Compound  Symmetry  System  Method  ρλ along the c-axis [10⁻¹⁶ Ω m²]
CaNi2Ge2  I4/mmm  with the lattice vectors of CaNi2Si2  PBEsol  10.36